CdSc2SnO6 [#146] (under uniaxial strain of +0.5% in the [0001] direction) was studied in r²SCANh, where its computed band gap equals 4.09 eV.